| crystal | symmetry | system | method | remark | result |
|---|---|---|---|---|---|
| InGaZnO$_{4}$ (amorphous, low density, 5.53 g/cm³) | - | O atom (bonded to 2 In and 1 Zn; 3.23 Å from the defect) at an O vacancy holding one H (charge +1; as H on metal; the missing O was bonded to 3 In and 1 Ga; nearest metals Ga at 1.9 Å, In at 2.5 Å, In at 2.5 Å, In at 2.6 Å and Ga at 3.3 Å) | LAK on r2SCAN geometries | such values missed their lab check; a learned potential made the glass | electric quadrupole coupling constant C_Q of the O-17 nucleus 4.52 MHz |
| initially bare MgO(100) after substitution of 0.7 O per nm², each by 2 Cl | - | reaction O(surface) + Cl2(g) → 2 Cl(surface) + 1/2 O2(g), periodic surface cell, 1.41 nm² in area | HSE06//r2SCAN+rVV10 | not checked against measurements | mean energy change of the reaction on going from zero to this coverage -0.11 eV |
| hexagonal ruthenium | P6$_{3}$/mmc | step running along the [0001] direction on the (10$\bar{1}$0) facet, single-height step modelled by the stepped (4$\bar{1}$$\bar{3}$0) surface without reconstruction, terraces 9.4 Å across ending in two closely spaced planes, edge termination most favoured by PBEsol, whose most undercoordinated atom is 7-coordinate Ru, averaged across the 8-coordinate Ru atoms counting neighbours out to 3.15 Å | DFT (PBEsol) | - | displacement u$_{⊥}$ from the bulk lattice site (normal to the vicinal plane, positive outwards) -0.08 angstrom; mean bond strain with respect to the bulk crystal -1.4 %; ε$_{d}$ − E$_{F}$ (occupied states only) -2.67 eV |
| baddeleyite-type hafnia | - | Nb atom occupying a Hf lattice site, charge -1, spin 1, about C1 symmetry, nucleus: O with 2 Hf at 1.99 to 2.07 Å and 1 Nb at 2.13 Å, 2.13 Å from the atom with the most spin | PBEsol on HSE06 geometries | - | isotropic ¹⁷O hyperfine constant A$_{iso}$ 3.59 MHz; ¹⁷O dipolar hyperfine coupling T (A∥ = a$_{iso}$ + 2T) -1.63 MHz; quadrupolar coupling constant χ of oxygen-17 -1.43 MHz; local spin population from Voronoi analysis 0.077 electrons |
| monocation [Zn(C$_{7}$H$_{5}$O$_{2}$)(H$_{2}$O)$_{5}$]⁺ in water solution | - | octahedral, singlet, ligand bound by 1 carboxyl O; ligand, in any protonation state: benzoate | B3LYP-D4/C-PCM with no outer waters | - | distance from the most positive H to its bonded O atom 0.971 angstrom; ZPE 594.4 kJ mol⁻¹; co-ordination number of the zinc centre 6 |
| the gas-phase reaction Zn(NEt2)2 → Zn(NHEt)(NEt2) + C2H4 | - | - | transition-state theory on ωB97M(2)//PBE0-D3(BJ) | not checked against measurements | common logarithm of the unimolecular rate coefficient in the high-pressure limit (s⁻¹), 200 °C -15.9; common logarithm of the unimolecular rate coefficient in the high-pressure limit (s⁻¹), 300 °C -10.6; common logarithm of the unimolecular rate coefficient in the high-pressure limit (s⁻¹), 400 °C -6.9 |
| amorphous SiO$_{2}$ film surface with an areal OH density of 4.1/nm² | - | tetrakis(tert-butoxo)hafnium adsorbed on a full inhibitor layer of bis(dimethylamino)dimethylsilane (bound by SiMe2(NMe2)2 + H* → SiC4H12N* + C2H7N; 2.1 per nm²), less one molecule per cell,, 1.45 nm² slab cell, gas phase at 10 Pa | transition-state theory on optB88-vdW//r2SCAN+rVV10 | not checked against measurements; crowded by its periodic images; one patch of a glass that a learned potential made; the reference layer relaxed to a lower form; the slab has a lower form; with estimated vibrations | log10 of the equilibrium site occupancy (fraction of sites) by the intact molecule at 250 °C, neglecting reactions -3.1 |
| gaseous Si(NMe2)3(OiPr) | - | name: tris(dimethylamino)(isopropoxy)silane | binary-encounter-Bethe (BEB) theory on Hartree-Fock orbitals with an ωB97M-V threshold | not checked against measurements | Maxwellian electron-impact ionization rate coefficient at T$_{e}$ = 2 eV 8.3e-16 m³/s; Maxwellian electron-impact ionization rate coefficient at T$_{e}$ = 3 eV 6.1e-15 m³/s; Maxwellian electron-impact ionization rate coefficient at T$_{e}$ = 5 eV 4e-14 m³/s; Maxwellian electron-impact ionization rate coefficient at T$_{e}$ = 10 eV 2.2e-13 m³/s |
| the gas-phase reaction Mg(OiPr)2 → Mg(OiPr) + OiPr | - | - | a collision-limit estimate on r2SCAN-D4//PBE0-D3(BJ) | not checked against measurements | log10(k∞,max/s⁻¹) at 200 °C -22.1; log10(k∞,max/s⁻¹) at 300 °C -14.9; log10(k∞,max/s⁻¹) at 400 °C -9.8 |
| hexagonal silicon nitride | P6$_{3}$/m | β-Si$_{3}$N$_{4}$ type, (10$\bar{1}$0) biaxial tension with equal in-plane strains, zero stress along the plane normal | RPBE | - | mean in-plane true stress σ$_{∥}$ (biaxial ε = 0.8%) 3.58 GPa; mean in-plane true stress σ$_{∥}$ (biaxial ε = 2%) 8.63 GPa; mean in-plane true stress σ$_{∥}$ (biaxial ε = 4%) 16.2 GPa; mean in-plane true stress σ$_{∥}$ (biaxial ε = 6%) 22.9 GPa; mean in-plane true stress σ$_{∥}$ (biaxial ε = 8%) 28.5 GPa; mean in-plane true stress σ$_{∥}$ (biaxial ε = 10%) 33.2 GPa |
| bond scission in SiH$_{3}$Cl* yielding SiH$_{2}$Cl* + H* on Si-terminated HfSi(210) (axes chosen so that b < c < a) | - | - | harmonic transition-state theory on optB88-vdW//rev-vdW-DF2 | the same calculation in rev-vdW-DF2 missed its lab check on barriers; it probably has a faster way to split | log10(k$_{f}$/s⁻¹) at 200 °C 11.5; log10(k$_{f}$/s⁻¹) at 300 °C 11.9; log10(k$_{f}$/s⁻¹) at 400 °C 12.1; log10 of the reverse reaction rate per site in s⁻¹ at unit coverages and 300 °C 11.2; log10 of the reactive sticking coefficient at 300 °C 0.0 |
| anatase cell of 8 TiO$_{2}$ units in which yttrium replaces 2 of the titanium atoms and fluorine replaces 2 of the oxygen atoms | - | minimum-energy configuration among those examined, no residual stress, sp. gr. P$\bar{1}$ | r2SCAN+rVV10 | not checked against measurements; the anatase cell is partly reconstructed | average Ti bond length 1.903 angstrom; Ti-site ECoN 5.3; average Y bond length 2.313 angstrom; Y-site ECoN 6.7 |
| pristine iridium (111) substrate | - | surface Ir atom (bonded to 9 Ir, and to 2 C of the adsorbate; 0.2 Å above the adsorbate-free surface's top heavy atom; one of 2 alike) beside the adsorbed product of the step RuCp2 → Ru(C5H5)* + C5H5*, adsorbed at a surface density of 0.98 × 10¹⁴ per cm² | RPBE ΔSCF on r2SCAN+rVV10 geometries | its lab check passed, but had no case like this; the product may have lower forms | Fermi-referenced Ir 4f7/2 XPS binding energy calibrated to a single measured peak 60.66 eV; Ir 4f7/2 CLS relative to the substrate component -0.15 eV |
| tetragonal TaSiAs | P4/nmm | r2SCAN-optimized geometry | DFT (PBEsol) | - | ⟨v$_{F}$⟩ 4.58 ×10⁵ m/s |
| slab model of the tetragonal ZrO$_{2}$ (112) surface (P42/nmc, free-standing, 8 cation layers) | - | H$_{2}$O adsorbed on both surfaces at 4 per 37 Å² each, indexed to lattice parameters 3.6, 3.6 and 5.2 Å | LDA on r2SCAN+rVV10 geometries | not checked against measurements | energy of the parent bulk crystal relative to the bulk monoclinic (P21/c) phase 54.7 meV per cation |
| the reaction 3/2 Mo(s) + O3(g) → 3/2 MoO2(s) | - | - | optB88-vdW//rev-vdW-DF2 | not checked against measurements | ΔE$_{rxn}$ (electronic) -11.21 eV; ΔG$_{rxn}$ (200 °C, each gas at 1 bar) -10.13 eV; ΔG$_{rxn}$ (300 °C, each gas at 1 bar) -9.92 eV; ΔG$_{rxn}$ (400 °C, each gas at 1 bar) -9.71 eV |